Calculated properties

Q: What does r2SCAN+rVV10 give for Zn (0001)/rhombohedral trifluoride-structured AlF3 (10−10)?
A: The equilibrium interfacial distance d0 is 2.71 Å.

Q: What does r2SCAN+rVV10 give for Pm-3m LaMg(100) on C2/m As2Te3(100)?
A: The shortest distance across the interface is 2.65 Å and the dipole potential step across the interface is -1.86 eV.

Task: estimate the r2SCAN+rVV10 with HSE06 band edges result for the Pnna GeAsSe (001)/P-31m SrSb2O6 (10-12) heterojunction.
Answer: valence band lineup (GeAsSe measured from SrSb2O6) 1.72 eV and conduction band lineup (GeAsSe measured from SrSb2O6) -0.86 eV

Task: estimate the HSE06 with spin–orbit coupling result for an In0.1875Al0.8125As0.375P0.625/InGaAs (In fraction 0.125) heterostructure, (001) orientation, at the in-plane lattice constant of In0.125Ga0.875As.
Answer: conduction band lineup (In0.125Ga0.875As measured from In0.1875Al0.8125As0.375P0.625) -0.184 eV, valence band lineup (In0.1875Al0.8125As0.375P0.625 measured from In0.125Ga0.875As) -0.660 eV, calculated band gap Eg of In0.1875Al0.8125As0.375P0.625 1.896 eV and calculated band gap Eg of In0.125Ga0.875As 1.051 eV